Calculated properties

compound; expt.; method; remark; valence offset (film less substrate) [eV]; conduction offset (film less substrate) [eV]
Fm-3m LiI(100)/F-43m ZnTe(100); -; r2SCAN+rVV10 with HSE06 band edges; -; -1.67; 1.26
P-3m1 MgBr2(0001)/P2_1/m PbTi3O7(001); -; r2SCAN+rVV10 with HSE06 band edges; -; -1.29; 0.884
F-43m InSb(110)/Fd-3m Ge(110); the interface of Ge with InSb: valence band offset 0 eV (in size, (110) face, amorphous Ge overlayer, photoemission), conduction band offset 0.5 eV (in size, (110) face, amorphous Ge overlayer, photoemission); r2SCAN+rVV10 with HSE06 band edges; -; -0.398; -0.980
P-3m1 La2O3(0001)/Fm-3m BaO(100); -; r2SCAN+rVV10 with HSE06 band edges; -; -1.46; 0.583
R-3c Al2O3(0001)/R-3m Sb2Te2Se(0001); -; r2SCAN+rVV10 with HSE06 band edges; -; -2.48; 5.51
P4/nmm PbClF(001)/Fm-3m BaS(100); -; r2SCAN+rVV10 with HSE06 band edges; -; -1.85; -0.625
Fm-3m NiO(100)/Fm-3m LiF(100); -; r2SCAN+rVV10 with HSE06 band edges; -; 3.87; -3.35
F-43m AlAs(110)/C2/m Al2O3(100), fit 2; -; r2SCAN+rVV10 with HSE06 band edges; -; 3.37; -1.29
Fm-3m BaSe(100)/F-43m Li2AgSb(100); -; r2SCAN+rVV10 with HSE06 band edges; -; -3.00; -0.995
Fm-3m CaF2(111)/Fm-3m CaS(100); -; r2SCAN+rVV10 with HSE06 band edges; -; -4.29; 1.81
P6_3/mmc GaS(0001)/R-3m KErS2(0001); -; r2SCAN+rVV10 with HSE06 band edges; 4f levels left out; -1.77; -2.69
P-3m1 MgBr2(0001)/R-3m Sr2NI(10-14), fit 2; -; r2SCAN+rVV10 with HSE06 band edges; -; -4.08; -1.42
I4_1/amd CaCrO4(100)/P6_3/mmc GaS(0001); -; r2SCAN+rVV10 with HSE06 band edges; -; -2.49; -1.21
P6_3/mmc BN(0001)/F-43m Li2AgSb(110); -; r2SCAN+rVV10 with HSE06 band edges; -; -4.26; 0.596
Cmcm YBO3(100)/Fm-3m ZrO2(110); -; r2SCAN+rVV10 with HSE06 band edges; -; -0.778; 1.34
F-43m CuI(110)/R-3m CuGaO2(01-12), fit 2; -; r2SCAN+rVV10 with HSE06 band edges; -; 0.745; 0.861
Pnma SrZrO3(101)/Pm-3m SrTiO3(100), fit 2; the interface of SrZrO3 with SrTiO3: valence band offset 0.5 eV (SrTiO3's edge is the higher); r2SCAN+rVV10 with HSE06 band edges; -; -0.447; 1.52
Cmc2_1 Si2N2O(110)/4H SiC(11-20); -; r2SCAN+rVV10 with HSE06 band edges; -; -1.95; 1.56
Pnna BiTaO4(010) on Fd-3m ZnAl2O4(111); -; r2SCAN+rVV10 with HSE06 band edges; -; 0.343; -1.48
Pm-3m KTaO3(110)/Fm-3m Li2S(110); -; r2SCAN+rVV10 with HSE06 band edges; -; -2.96; -3.85
Fm-3m BaF2(110)/P6_3/mmc MoTe2(0001); -; r2SCAN+rVV10 with HSE06 band edges; -; -3.38; 4.24
P4/nmm BiOCl(001)/Pm-3m SrTiO3(100); -; r2SCAN+rVV10 with HSE06 band edges; -; -1.90; -1.87
I23 Bi12SiO20(100)/P2_1 HfZrO4(001) [ferroelectric hafnia (100)]; -; r2SCAN+rVV10 with HSE06 band edges; -; 0.611; -1.74
P6_3mc MgTe(10-10)/Fm-3m PbSe(111); -; r2SCAN+rVV10 with HSE06 band edges; -; -1.06; 1.74
Fm-3m NaCl(100)/R-3m SrCN2(11-20), fit 3; -; r2SCAN+rVV10 with HSE06 band edges; -; -2.33; -0.0536
Fd-3m MgAl2O4(110)/Fm-3m GeTe(110), fit 2; -; r2SCAN+rVV10 with HSE06 band edges; -; -3.90; 3.09
Pm-3m ScF3(100)/Pm-3m KZnF3(100); -; r2SCAN+rVV10 with HSE06 band edges; -; -1.19; 1.22
Fm-3m SrF2(110)/P2_1/c LaTaO4(100); -; r2SCAN+rVV10 with HSE06 band edges; -; -2.78; 1.30
F-43m GaSb(100) on Fd-3m Ge(100); the interface of Ge with GaSb: valence band offset 0.2 eV (Ge's edge is the higher, (110) face, amorphous Ge on GaSb(110), photoemission), conduction band offset 0.2 eV (Ge's edge is the higher, (110) face, amorphous Ge on GaSb(110), staggered gaps, photoemission); r2SCAN+rVV10 with HSE06 band edges; -; -0.238; -0.295
Pa-3 SrN2O6(111)/P-3m1 SrZn2As2(0001); -; r2SCAN+rVV10 with HSE06 band edges; -; -5.07; -0.380
P-3m1 CaMg2N2(10-11)/Ibam Na3AgO2(011); -; r2SCAN+rVV10 with HSE06 band edges; -; 1.11; 2.12
Ia-3 Gd2O3(110) on P-4m2 Si3Ge(112) [diamond structure (110)]; -; r2SCAN+rVV10 with HSE06 band edges; 4f levels left out; -3.74; 0.823